| crystal | space group | case | method | ⁷⁵As nuclear quadrupole coupling constant [MHz] | site spin magnetisation (Voronoi-cell integration) [electrons] |
|---|---|---|---|---|---|
| zinc-blende GaAs | F-43m | Mn on Ga's site, charge 0, spin 2, about C3v symmetry, nucleus: As with 4 Ga at 2.44 to 2.45 Å, 6.21 Å from the atom with the most spin, mean of 6 alike | DD-PBE0 on HSE06 geometries | -5.55 | 0.005 |